First-principles data

crystal	symmetry	case	theory	work function [eV]
AlNV2	P63/mmc	(10-10) facet	DFT (r2SCAN)	3.99
Fe4ScSi2	Pnnm	(1 0 0) facet	DFT (r2SCAN)	3.74
MnP-type GePd	Pnma	(1 0 1) facet	r2SCAN+rVV10	4.90
shandite-type Co3S2Sn2	-	(0001) facet	DFT (r2SCAN)	4.93